Computed values

formula & space group & case & method & remark & result \\
\hline
Cu & Fm-3m, No. 225 & phosphorus on the copper sublattice at the γ_us configuration for (111) slip by 1/6[11-2] & r2SCAN & not checked against measurements & E_seg at the site nearest the fault plane, negative for binding -0.140 eV; change in fault energy per 1% of sites, estimated for a dilute random solid solution -9.7 mJ/m² \\
Rh & Fm-3m, No. 225 & hafnium on the rhodium sublattice at the γ_us configuration for (111) slip by 1/6[11-2] & r2SCAN & not checked against measurements & E_seg at the site nearest the fault plane, negative for binding -0.105 eV; minimum segregation energy among sites near the fault, negative if attractive -0.149 eV; change in fault energy per 1% of sites, estimated for a dilute random solid solution -11.7 mJ/m² \\
Mo & Im-3m, No. 229 & platinum on the molybdenum sublattice at the γ_us configuration for (110) slip by 1/2[1-11] & r2SCAN & not checked against measurements & E_seg at the site nearest the fault plane, negative for binding -0.982 eV; change in fault energy per 1% of sites, estimated for a dilute random solid solution -55.4 mJ/m² \\
GaN & P6_3mc, No. 186 & Na_i at the I1 fault lying in the (0001) plane, q = +1 & r2SCAN & not checked against measurements & minimum segregation energy over sites in the planar fault, for the side of the polar fault on which the defect has the lower energy, negative if bound to the fault 0.948 eV; minimum segregation energy over sites near the planar fault, for the side of the polar fault on which the defect has the lower energy, negative if bound to the fault 0.006 eV \\